Crystal; Symmetry; System; Theory; Maximum dynamically screened moment of a d shell in the paramagnetic state [μB]; Maximum equal-time d-shell moment [μB]; Mass enhancement factor
Zr2Ti2CN3; #160; -1.2% uniaxial strain along [0001]; PBEsol+DMFT; 0.110; 1.442; 1.108